Calculated properties

- rhombohedral boron monoselenide (BSe) (R-3m), free-standing 2D crystal, 1 layer: r²SCAN+D3(BJ) electron affinity 2.62 eV
- Cd2SnSiP4 (I-4), (100) surface, 14.4 Å film: r²SCAN electron affinity 3.95 eV